| Compound | Case | Theory | Remark | ΔE_mix vs. isostructural 2D MoSTe and 2D MoSeTe [meV atom⁻¹] |
|---|---|---|---|---|
| Mo4SeS3Te4 | sheet | DFT (LDA) | doubtful: it includes the strain energy of another functional's geometry | -2.240 |